Simulation summary

compound, space group, system, functional, ionization energy [eV]
Mn1 O3 Tc1, "R3c, #161", (11-20) surface plane, r²SCAN+U, 5.06
BaCI, P-3m1, (0001) surface, DFT (r2SCAN), 7.28